Calculated properties

We ran HSE06 ΔSCF on r2SCAN geometries on boron in an interstitial position (Bᵢ) in m-HfO₂ (charge -1, atom: B with 1 O at 1.41 Å and 3 Hf at 2.31 to 2.42 Å, part of the defect) (remark: such values missed their lab check, which had only other elements) and found that its core-level B 1s binding-energy shift (relative to B on Hf's site at charge -1) is -4.30 eV.

We ran ωB97M-V//r2SCAN+rVV10 on the reaction SiH2Cl2(g) → SiH2Cl* + Cl* (dissociative adsorption; SiH2Cl goes to the C atom and Cl to the Si atom) at two bonded surface atoms (bare Si and bare C) on 4H-SiC(112̄0) that is otherwise covered with H (1.07 nm² surface cell) (remark: not checked against measurements) and found that its adsorption energy before reaction (negative if bound) is -0.54 eV and its reaction energy (from the separated reactants to the product) is -2.65 eV.

When the asymmetric 50.1° grain boundary (2 -3 0)/(-2 8 -7) (Σ39) in bcc Mo is calculated with LAK + Landauer transport (remark: the same calculation in r2SCAN missed its lab check), the specific resistance is 1.03 fΩ m², the mean electron reflection probability (incident from the (2 -3 0) grain) is 54.3 %, the mean electron reflection probability (incident from the (-2 8 -7) grain) is 53.6 % and the Landauer conductance per area is 0.5246 ×10¹⁵ S/m².

We ran rev-vdW-DF2 on r2SCAN+rVV10 geometries on one Hf atom on free-standing pristine hexagonal bilayer SiO2 (remark: not checked against measurements; a trap on the path costs more to leave; assumes that the spin changes freely) and found that its barrier to pass through the sheet from where it lands is 1.84 eV.

We ran HSE06 ΔSCF on r2SCAN geometries on a Zn atom (neighbours O at 1.96, 1.99, 2.02 and 2.04 Å; nearest metal In at 2.99 Å; 2.67 Å from the defect) at interstitial H (charge +1; as a hydroxyl; nearest metals Zn at 2.4 Å, Zn at 2.5 Å, Zn at 2.7 Å, In at 3.1 Å and Ga at 3.4 Å) in amorphous InGaZnO4 of low density (5.53 g/cm³) (remark: not checked against measurements; a learned potential made the glass; includes a lasting rearrangement of the glass; without the cell's charged background, about 0.2 eV higher per unit of positive charge) and found that its core-level Zn 2p binding-energy shift (relative to its element's mean in the defect-free film) is 0.14 eV.

When an O atom (in a molecule with no bond to the surface; bonded to H and C; donating an H bond to O) of intact adsorbed acetic acid on (OH + H)/Si(100)-(2×1) (one pair per dimer, all OH on one side of the row) (coverage = 0.85/nm2) is calculated with r2SCAN ΔSCF on r2SCAN+rVV10 geometries (remark: not checked against measurements; at best metastable, as a reacted form is lower), the core-level O 1s binding-energy shift (relative to O bonded to H and C in gaseous AcOH) is -2.04 eV, the initial-state part of the O 1s shift (relative to O bonded to H and C in gaseous AcOH) is -0.26 eV and the final-state (screening) part of the O 1s shift (relative to O bonded to H and C in gaseous AcOH) is -1.78 eV.

When the reaction NH2* + ethanedithiol → C2H5S2* + NH3 (ethanedithiol = 1,2-ethanedithiol) on amorphous Si₃N₄ with surface densities of 4.3 NH₂ and 4.3 NH per nm² (1.16 nm² supercell) is calculated with r2SCAN+rVV10 (remark: its edge-sharing tetrahedra may be unusually reactive; one patch of a glass that a learned potential made; the slab has a lower form), the length of the new Si-S bond in the product is 2.17 Å.

When the reaction B-N + H2 → B-H + H-N of one molecule with one B-N bond in a-SiBCN containing 8 at.% H (Si₂₈B₂₄N₅₄C₈H₁₀ cell) (one B–N bond (1.46 Å) chosen for a low-lying TS, with 1 N and 2 C around the attacked B, and 1 B and 2 Si around the leaving N, whose other bonds lie at 98° and 130° to it) is calculated with rev-vdW-DF2 on r2SCAN+rVV10 geometries (remark: the same calculation in r2SCAN+rVV10 missed its lab check on reaction energies; the glass is a bond-switching model; this glass's gap and easiest reactions may be those of defects; the attacked bond doesn't fully break), the reaction energy (from the free gas and the empty glass, negative if favourable) is -0.57 eV.

We ran harmonic transition-state theory on optB88-vdW//rev-vdW-DF2 on the reaction MoH(NH3)Cp2* → MoH(NH2)Cp2* + H* on Mo/N-terminated β-Mo2N(001) (remark: the same calculation in rev-vdW-DF2 missed its lab check on barriers) and found that its log10 of the forward rate constant in s⁻¹ (200 °C) is 0.6, its log10 of the forward rate constant in s⁻¹ (300 °C) is 2.6, its log10 of the forward rate constant in s⁻¹ (400 °C) is 4.0 and its log10 of the backward rate constant in s⁻¹ (300 °C, per site at unit coverages) is -5.1.

We ran ωB97M-V/C-PCM//B3LYP-D4 with no outer waters on the complexation reaction [MnF₂(H₂O)₄] + F⁻ ⇌ [MnF₃(H₂O)₃]⁻ + H₂O in aqueous solution (remark: the same calculation in ωB97M-V/SMD missed its lab check) and found that its log10 of the binding constant at 25 °C is 8.7.

We ran RPBE+D4 on Cl substituting for Co at the coincidence interface of B20 CoSi(001) with two sheets of graphene (one solute per 0.77 nm² of interface, 4:15 surface-cell match, rotation angle 15°, graphene under 0.8% and -3% in-plane strain) (remark: not checked against measurements; an idealized interface, with no sites tried inside the graphene; the interface was relaxed in a higher electronic state; the solute relaxes over 1 Å off that site) and found that its segregation energy from a substitutional site in bulk CoSi (negative if bound) (most stable site) is -5.92 eV.

We ran r2SCAN+rVV10 on a coherent epitaxial Pd film on Ag(100) (3 ML film) and found that its work function is 5.05 eV, its shortest distance from the first layer to substrate Ag is 2.80 Å, its Bader charge per atom of the first layer is -0.09 e, its magnitude of the top layer's Hirshfeld spin moment per atom is 0.42 μB and its top layer's d-band centre relative to the Fermi level is -1.71 eV.

When an O atom (bonded to 2 In and 1 Ga; 2.58 Å from the defect) at an O vacancy (charge +2; the missing O was bonded to 4 In and 1 Ga; nearest metals Ga at 2.2 Å, In at 2.2 Å, In at 2.4 Å, In at 2.5 Å and In at 2.6 Å) in amorphous indium-gallium oxide (3:1 In:Ga) is calculated with r2SCAN (remark: not checked against measurements; a learned potential made the glass; includes a lasting rearrangement of the glass; without the cell's charged background, about 0.2 eV higher per unit of positive charge; with the core hole its sign may differ), the initial-state O 1s binding-energy shift (relative to its element's mean in the defect-free film) is 0.45 eV and the initial-state O 1s binding-energy shift (relative to the same atom without the defect) is 0.49 eV.

When isopropoxodimethylaluminium adsorbed on a full inhibitor layer of acetic acid (bound by AcOH + OH* → C2H3O2* + H2O; 3.4 per nm²), less one molecule per cell, on a-SiO₂ (4.1 OH/nm²) (1.45 nm² supercell) is calculated with r2SCAN+rVV10 (remark: one patch of a glass that a learned potential made; the slab has a lower form), the shortest distance from the molecule's Al to an inhibitor's O is 1.93 Å, the height of the precursor's Al above the undisturbed layer's top heavy atom is 0.4 Å and the net Bader charge of the adsorbed molecule is 0.03 e.

When the gas-phase reaction TeH(iPr) → TeH + iPr is calculated with PBE0-D3(BJ) (remark: spin-orbit coupling is treated only roughly), the bond dissociation enthalpy at 298 K is 197.3 kJ/mol and the reaction entropy at 298 K and 1 bar is 156 J/(mol K).

When the gas-phase dissociation WPhF5⁻ → WPhF4⁻ + F is calculated with ωB97M-V//ωB97X-D3(BJ) (remark: not checked against measurements), the dissociation energy at 0 K is 5.06 eV.